Calculated properties

When Mg4Se3O (Pm-3m) is calculated with LAK, the onset of the high-absorption region (α ≥ 10/μm) is 4.058 eV, the reflectance R at λ = 589 nm is 16.72 %, the refractive index at 589 nm is 2.383, the imaginary refractive index (589 nm) is 0.008, the refractive index at 193 nm is 3.324 and the imaginary refractive index (193 nm) is 1.424.

We ran r2SCAN meta-GGA on tetragonal In4SbTe3 (1 0 0) (No. 139) (d_slab = 15.3 Å) and found that its E_vac − E_F is 4.34 eV.

We ran r2SCAN+rVV10 on the point defect V(Fe)^{×} in tetragonal YFePd6 (No. 123) (32-atom supercell) and found that its near-Fermi-level density of states (DOS, window half-width ≈ 0.4 eV) is 0.713 states/eV per atom, its spin polarisation in the vicinity of the Fermi level is -20.11 %, its net spin magnetisation per cell is 13.93 Bohr magnetons and its highest spin moment of any atom is 3.650 Bohr magnetons.

When a neutral B interstitial in SrNiGa3 (I4mm) (25-atom cell) is calculated with WC, the near-Fermi-level density of states (DOS, window half-width ≈ 0.4 eV) is 0.434 states/eV per atom.

We ran TM on tetragonal Mg2YSnN (No. 123) and found that its near-Fermi-level density of states (DOS, window half-width ≈ 0.4 eV) is 0.099 states/eV per atom.

We ran DFT (PBEsol) on the point defect Na(Mn) in hexagonal Mn3Ge (No. 194) (substituted fraction x = 1/18) and found that its substitution energy is 2.96 eV.

We ran r2SCAN+SOC on Li substituting for Ag in Pd5Au2Ag (Pbam) (1 in 4) and found that its near-Fermi-level density of states (DOS, window half-width ≈ 0.4 eV) is 0.986 states/eV per atom.

When the point defect Hg(Zn) in tetragonal MgCd2Zn2O5 (No. 119) (substituted fraction x = 1/10) is calculated with HSE06 hybrid DFT (remark: doubtful: it includes the strain energy of another functional's geometry), the substitution energy is 2.88 eV.

When Sn substituting for Al (2-fold site) in BaNi2Al9 (P6/mmm) (1 in 18) is calculated with r2SCAN meta-GGA, the a-axis lattice constant is 7.973 Å, the c lattice constant is 3.974 Å, the mean distance between the dopant and its 2 nearest neighbours is 2.409 Å and the relative change in volume per atom is 2.688 %.

We ran DFT (PBEsol) on tetragonal WRu2Si (No. 123) (remark: without LO-TO splitting) and found that its ω_max(Γ) is 356 1/cm.

When the point defect P(Te) (4-fold site) in monoclinic Zr4BTe4 (No. 12) (substituted fraction x = 1/12) is calculated with DFT (PBEsol), the substitution energy is 0.58 eV.

We ran SOGGA on Ag4Sn (I4/m) and found that its V/N is 17.5 A^3/atom.

We ran HISS on a two-dimensional structure of monoclinic ordered Hf0.5Ti0.5S2 (No. 12) (layer count 4) and found that its E_vac − E_VBM is 7.03 eV.

We ran r2SCAN+D3(BJ)+SOC on orthorhombic Cu5Hg2Ga (No. 69) and found that its near-Fermi-level density of states (DOS, window half-width ≈ 0.4 eV) is 0.234 states/eV per atom.

We ran DFT (PBEsol) on tetragonal Cs2SeF4Cl2 (No. 87) (remark: without LO-TO splitting) and found that its ω_max(Γ) is 487 1/cm.

We ran r2SCAN meta-GGA on the (001) surface of TaNb11 (Immm) (9.8 Å film) and found that its average nearest-neighbour interatomic distance is 2.777 Å, its slab thickness d between the centres of the outermost atoms is 7.937 Å and its shortest interatomic distance is 2.744 Å.

We ran r2SCAN meta-GGA on orthorhombic BiGaO3 (No. 26) and found that its calculated largest energy gap near the Fermi level is 3.000 eV and its calculated energy gap between occupied and unoccupied states is 3.000 eV.

We ran DFT (PBEsol) on rhombohedral VTa2NbC4 (No. 160) and found that its near-Fermi-level density of states (DOS, window half-width ≈ 0.4 eV) is 0.393 states/eV per atom.

We ran PET-OMat-S (machine-learned potential) on monoclinic Zr5Te2S2 (No. 12) and found that its V/N is 22.6 A^3/atom.

We ran DFT (PBEsol) on cubic NbMo (No. 221) and found that its formation enthalpy is -0.13 eV per atom.

When the point defect V(Cd)^{×} (next to 4 Se) in rhombohedral MgCd5S2Se4 (No. 146) (24-atom simulation cell, with respect to the elemental phases) is calculated with DFT-LDA (remark: doubtful: it includes the strain energy of another functional's geometry), the defect formation enthalpy ΔH_f is 3.73 eV.

We ran MACE-MPA-0 (machine-learned potential) on rhombohedral BaAu2Sn (No. 166) and found that its elastic constant C44 is 15.98 GPa, its isotropic Poisson ratio (VRH) is 0.312, its longitudinal wave velocity of the polycrystalline aggregate is 2.564 km s⁻¹, its transverse wave speed c_T in a polycrystalline solid is 1.339 km s⁻¹ and its Debye temperature from elastic constants is 145.2 K.

When the (11-20) surface of V2NAs (P63/mmc) (4.6 Å film) is calculated with HSE06 hybrid DFT, the E_vac − E_F is 4.55 eV.

We ran PET-OMat-S (machine-learned potential) on the point defect La(Ba) in tetragonal BaPt2Zn2 (No. 139) (substituted fraction x = 1/5) and found that its substitution energy is -0.75 eV.